Calculated properties

Calculations on thermal ALD of NiSi on Ni/Si-terminated NiSi(010) (axes b < a < c) from NiCp(NO), then SiH4, then H2 (doses: 10 Pa for 2 s then 100 Pa for 10 s then 100 Pa for 10 s, with 5 s purges) with a mean-field microkinetic model on r2SCAN+rVV10//rev-vdW-DF2 (worse than guessing on published processes) (remark: this model missed its lab check; growth from the precursor alone may be false; the model has no sink for the precursor's carbon, so any that stays limits growth; saturation is unsure, as dense layers rebuild the surface; no growth of NiSi, with solid SiO2 favoured; that may be false, as this functional puts deposition too far uphill; not yet steady) yield a net Ni growth per cycle (300 °C) of 0.041 atoms/nm² and a net Si growth per cycle (300 °C) of 0.082 atoms/nm². Calculations on Pt on Hf's site in HfZrO4 (Pc) (polar orthorhombic phase, Hf and Zr in alternate (001) planes, charge -1, spin 1/2, about C1 symmetry) with HSE06 yield a net spin on all the Hf atoms of 0.00 electrons, a net spin on all the O atoms of 0.33 electrons, a net spin on all the Pt atoms of 0.66 electrons and a net spin on all the Zr atoms of 0.01 electrons. With r2SCAN ΔSCF on r2SCAN+rVV10 geometries, we obtain for a C atom (in C4H12NO3Si; bonded to 3 H and O) of the adsorbed product of the step O-SiMe2(NMe2)* + O3 → O-SiMe(NMe2)(OOOMe)* (earlier: SiMe2(NMe2)2 binds at O-H and loses NMe2 as HNMe2) on hydroxylated α-cristobalite SiO₂(101) (single silanols, 4.9 OH/nm²) (θ = 0.61 nm⁻²) (remark: its lab check passed, but had no case like this; the product may have lower forms) a core-level C 1s binding energy (from the vacuum level of the adsorbate-free surface, calibrated to one measured line) of 291.59 eV. With r2SCAN with HSE06 band edges, we obtain for interstitial F in B-Nb2O5 (C2/c) (with the pure elements as reservoirs) (remark: a lower state may be missing; the guest may have taken a host atom's site; not checked against measurements) a formation energy with Fermi level in mid gap of -0.10 eV and a most stable charge with Fermi level in mid gap of 1 e. With ωB97M-V/SMD//B3LYP-D4, we obtain for the aqueous cleavage of the Si-O bond of SiF3-OSiF3 (a cluster model of SiO2) by HF (3 further explicit waters, etchant at 1 mol/L, associative path) (remark: this method missed its lab check) an electronic energy of the product complex relative to the separated reactants of -84.3 kJ/mol. Calculations on Mg on Hf's site next to Ta on Hf's site in HfO2 (Pca21) (charge 0, spin 1/2, about C1 symmetry, nucleus: Hf with 7 O at 2.01 to 2.24 Å, 2.24 Å from the atom with the most spin) with PBEsol on HSE06 geometries (remark: this charge is never the stable one; the electron may be partly the host's own) yield a net spin on the atom (in its Voronoi cell) of -0.010 electrons. With HSE06 on r2SCAN geometries, we obtain for a Ga atom (bonded to 4 O; 3.60 Å from the defect) at an O vacancy holding one H (charge +1; as H on metal; the missing O was bonded to 1 In and 2 Ga; nearest metals Ga at 1.7 Å, In at 2.0 Å, Ga at 2.6 Å, Ga at 3.3 Å and In at 3.4 Å) in amorphous indium-gallium oxide (1:2 In:Ga) (remark: such values missed their lab check; a learned potential made the glass) a quadrupole coupling C_Q of ⁷¹Ga of -11.5 MHz. Calculations on the band of the bend of OH bonded to Ga and W (mixed with the symmetric Ga-O stretch of OH bonded to Ga and W; the 2nd highest in wavenumber of 3 such; one mode per cell) at the reacting site after the step O-WF5* + H2O → O-WF4(OH)* + HF (earlier: WF6 binds at O-H and loses F as HF) on amorphous InGaZnO₄ with a surface OH density of 6.9 nm⁻² (1.2 nm² supercell) with PBEsol (remark: not checked against measurements; one small patch, and a learned potential made the glass; the product may have lower forms; rough, from few k-points) yield an infrared intensity (per cell, summed over both in-plane directions) of 160 km/mol. With PBEsol, we obtain for Co (P6₃/mmc, hexagonal) (pure shear stress on the (112̄0) plane in the [0001] direction) (remark: past the first instability in PBEsol) a strain normal to the plane (at 12.2% shear strain) of -0.9 %, a strain normal to the plane (at 14% shear strain) of -1.2 %, a strain normal to the plane (at 15.5% shear strain) of -1.5 %, a strain normal to the plane (at 17.5% shear strain) of -2.0 % and a strain normal to the plane (at 21% shear strain) of -3.5 %. With HISS, we obtain for a vacant O site near the interface of (001)-oriented monoclinic HfO₂ on amorphous SiO₂ (2.2 Å into the amorphous SiO2 from interface 1, total charge 0, reaction: among the atoms of Si-Si + NH3, a step that breaks Si-Si and N-H and forms Hf-O, Hf-N, Hf-O, Si-O and Si-H) (remark: one path at one site in one model; a more direct path may be much lower; not checked against measurements) an energy of the transition state relative to the neutral site alone and NH3 in the gas of 0.67 eV. With binary-encounter-Bethe (BEB) theory on G0W0 levels//ωB97X-D3(BJ), we obtain for gaseous AlF3(OMe2) (name: (dimethyl ether)trifluoroaluminium) (remark: not checked against measurements) an electron energy at the peak of the ionization cross section of 97 eV. With binary-encounter-Bethe (BEB) theory on Hartree-Fock orbitals with an ωB97M-V threshold, we obtain for gaseous VEtCl3 (name: trichloro(ethyl)vanadium) (remark: not checked against measurements; its ionization threshold is unsure) a total electron-impact ionization cross section at 10 eV of 0.0736 Å², a total electron-impact ionization cross section at 12 eV of 0.220 Å² and a total electron-impact ionization cross section at 15 eV of 1.72 Å². With RPBE on r2SCAN geometries, we obtain for Sn_Pd in palladium silicide Pd₂Si (P6̄2m, hexagonal) (lowest-energy inequivalent site) (remark: not checked against measurements) a solution energy (against bulk Sn and bulk Pd) of 1.26 eV. Calculations on the reaction SiBr3N(CH3)2* → SiBr2N(CH3)2* + Br* on Si-terminated ZrSi2(021) (axes c < a < b) with RPBE//rev-vdW-DF2 (remark: the reactant is unbound in this method, so this means little) yield an activation barrier from the adsorbed reactant of 0.55 eV. Calculations on Ta_Zr–Si_Zr in monoclinic ZrO₂ (P2₁/c, monoclinic) (charge +1, atom: Si with 4 O at 1.64 to 1.71 Å, part of the defect) with r2SCAN yield a Bader charge of Si (ground state) of 3.16 e. With r2SCAN+rVV10, we obtain for rock salt Zn0.67Mg0.33O with Li on 8.33% of the cation sites and compensating vacancies on 4.17% of the O sites (stress-free, one quasi-random Zn28Mg16Li4O46 cell) an effective coordination number of O of 5.8 and a mean bond length of O of 2.098 Å. With HSE06 at r2SCAN's lattice, we obtain for Fᵢ–Mg_Si in 4H-SiC (P6₃mc, hexagonal) (4H polytype, charge +1, C1 but nearly Cs symmetry, local vibrational mode: the 3rd highest of 5, mostly of atoms other than the defect's F and Mg, in a phonon gap) (remark: its lab check passed, but had no case like this; the ground state's spin is unsure) a harmonic wavenumber of 687 cm-1. Calculations on an In atom (bonded to 5 O; 3.72 Å from the defect) at an O vacancy holding one H (charge -1; as H on metal; the missing O was bonded to 3 In and 1 Zn; nearest metals In at 2.2 Å, In at 2.2 Å, Zn at 2.3 Å, In at 2.3 Å and In at 3.1 Å) in amorphous indium-zinc oxide (1:2 In:Zn) with r2SCAN (remark: not checked against measurements; a learned potential made the glass; it may ionize in a larger cell; metals trap two of the electrons, and in HSE06 such forms are almost never as stable as charge +1; without the cell's charged background, about 0.2 eV higher per unit of positive charge; with the core hole its sign may differ) yield an initial-state In 1s binding-energy shift (relative to its element's mean in the defect-free film) of 0.23 eV and an initial-state In 1s binding-energy shift (relative to the same atom without the defect) of 0.11 eV. Calculations on the gas-phase dissociative electron attachment e⁻ + Se(OiPr)2 → Se(OiPr) + OiPr⁻ with ωB97M-V//ωB97X-D3(BJ) (remark: not checked against measurements) yield a thermochemical threshold energy at 0 K of 0.72 eV. With r2SCAN, we obtain for an O atom (bonded to 3 Ga; 2.99 Å from the defect) (the higher in coupling of 2 such) at an O vacancy holding one H (charge +1; as H on metal; the missing O was bonded to 1 In and 2 Ga; nearest metals Ga at 2.0 Å, In at 2.1 Å, Ga at 3.0 Å, Ga at 3.1 Å and Ga at 3.6 Å) in amorphous indium-gallium oxide (1:5 In:Ga) (remark: such values missed their lab check; a learned potential made the glass) a quadrupole coupling C_Q of ¹⁷O of 6.17 MHz and a field-gradient asymmetry η of 0.50. Calculations on Agᵢ in orthorhombic Sb₂Se₃ with r2SCAN+rVV10 with HSE06 band edges (remark: a lower state may be missing; a charge may not be stable) yield a highest stable charge of 3 e. With LDA + Kubo-Greenwood on PBEsol geometries, we obtain for randomly placed Al atoms on Co sites in CoAl (Pm-3m) (6.1 per 100 lattice sites, or 12% of the Co sites, begun with parallel moments, atoms at rest, averaged over directions, two spin channels in parallel) (remark: spin mixing could raise it) a residual resistivity of 72.3 μΩ cm and a residual resistivity per defect concentration of 12 μΩ cm per % of sites. With HSE06 (partly with r2SCAN force constants) + T-matrix, we obtain for Ta_Sn in rutile SnO₂ (net charge +1 e) (remark: not checked against measurements; the defect's scattering is probably a little low; a charged defect's resonance can depend on the cell's size) a lowest resonant phonon-scattering frequency (sharp or broad, from the scattering phase shifts) of 2.6 THz. With transition-state theory on rev-vdW-DF2//r2SCAN+rVV10, we obtain for the etch step CCl4(g) → CCl3 (near the surface, with no covalent bond to it) + Cl (on 1 In) (CCl4 breaking its C-Cl bond) on (110)-oriented InP with a clean surface (surface unit cell of 1.47 nm²) (remark: not checked against measurements) a log10 of the rate of crossing the barrier in s⁻¹ (from the gas at 1 Torr, per free site, 25 °C) of -0.3, a log10 of the rate of crossing the barrier in s⁻¹ (from the gas at 1 Torr, per free site, 250 °C) of 0.9, a log10 of the rate of crossing the barrier in s⁻¹ (from the gas at 1 Torr, per free site, 600 °C) of 1.8, a log10 of the rate constant of crossing the barrier in s⁻¹ (from the adsorbed state, 25 °C) of 4.6, a log10 of the rate constant of crossing the barrier in s⁻¹ (from the adsorbed state, 250 °C) of 8.3 and a log10 of the rate constant of crossing the barrier in s⁻¹ (from the adsorbed state, 600 °C) of 10.3. Calculations on Ir_B in hafnium boride HfB₂ (P6/mmm, hexagonal) (rich limits from the elemental reference phases or the onset of spontaneous vacancy formation, neglecting secondary compound phases) with RPBE on r2SCAN geometries (remark: not checked against measurements; may not be converged with the cell's size) yield a solution energy (Hf-rich, Ir from bulk Ir) of 3.11 eV and a solution energy (B-rich, Ir from bulk Ir) of 4.57 eV. Calculations on AlBr on aluminum-terminated D0₂₃-structured ZrAl₃(110) with rev-vdW-DF2 (remark: this method missed its lab check on binding energies; some starts fell apart, so it may be short-lived) yield a harmonic free energy of adsorption at 10 Pa (200 °C) of -0.72 eV, a harmonic free energy of adsorption at 10 Pa (300 °C) of -0.48 eV and a harmonic free energy of adsorption at 10 Pa (400 °C) of -0.25 eV. With ωB97X-D3(BJ), we obtain for the reactant-side complex (gas-phase ligand exchange, HfH₃I + AlH₃ → HfH₄ + AlH₂I) (spin multiplicity 1) a Al-I distance (bond that the reaction forms) of 4.78 Å and a Al-I Mayer bond order (bond that the reaction forms) of 0.00. With r2SCAN+rVV10, we obtain for the reaction Si-C + H2S → Si-SH + H-C of one molecule with one Si-C bond in SiOCN (amorphous, 11 at% H, model formula Si₄₀O₄₀N₁₈C₁₀H₁₄) (at one Si–C bond, 2.03 Å long, picked to give a low transition state, the attacked Si bound to 1 O, 1 N and 2 C and the leaving C bound to 4 Si at 99°, 115° and 116° to the bond) (remark: the glass is a bond-switching model; the highest of 2 saddles) a computed gap of the cell at Γ (at the transition state) of 2.68 eV. Calculations on the O-site Cl dopant in amorphous InGaZnO (In/Ga/Zn = 1/2/1) (3-fold O site, pre-defect distances 1.84/1.87 Å to Ga and 2.33 Å to Zn) with HSE06 (relaxed in HSE06) (remark: a learned potential made the glass; not checked against measurements; one site in one model) yield a Fermi level, counted upwards from the conduction band minimum, at which the ion takes two electrons and parts into a neutral O vacancy and a distant ion (charge +1) of 0.72 eV. With B3LYP-D4/C-PCM, we obtain for the third transition state in the aqueous cleavage of the Si-B bond of SiF3-BH3⁻ (a cluster model of boron-doped silicon) by OH⁻ (3 further explicit waters, etchant at 1 mol/L, associative path; at this point: H transfer) (remark: continuum solvation is poor at so high a charge) a Si-B distance (bond to the leaving group) of 2.231 Å and a magnitude of the imaginary frequency of 529 cm-1. With r2SCAN, we obtain for Be on Ga's site next to interstitial Be in wurtzite GaN (P63mc) (charge +1, Cs symmetry, local vibrational mode: the 2nd highest of 10) a share of the mode's kinetic energy (on the defect's Be with the longer distance to its nearest N) of 0.41, a share of the mode's kinetic energy (on an N 1.68 Å from the defect's Be) of 0.35, a share of the mode's kinetic energy (on the defect's Be with the shorter distance to its nearest N) of 0.04, a share of the mode's kinetic energy (on an N 1.59 Å from the defect's Be) of 0.03 and an angle of the motion from the c axis (for the defect's Be with the longer distance to its nearest N) of 42 degrees. With optB86b-vdW on r2SCAN geometries, we obtain for dissolved Sn in Nb4N3 (I4/mmm) (rich limits set by the pure elements or spontaneous vacancies, ignoring other compounds) (remark: the same calculation in r2SCAN missed its lab check; this route is in doubt) an equilibrium activation energy of diffusion by Nb vacancies, from its most stable site (Nb-rich) of 4.93 eV and an equilibrium activation energy of diffusion by Nb vacancies, from its most stable site (N-rich) of 2.92 eV.